DFT results

Q: What does r2SCAN meta-GGA give for Ta (elemental tantalum) (No. 229) (under a constant hydrostatic pressure of 4 GPa, in shear on (112) along [-1-11], other stresses relaxed, stress and strain counted from the hydrostatic state) (remark: past the first instability in r2SCAN)?
A: The d_min(Ta–Ta) at peak stress (neighbor pairs of the unstrained lattice) is 2.74 Å and the length of the longest original Ta–Ta bond at the stress maximum is 3.61 Å.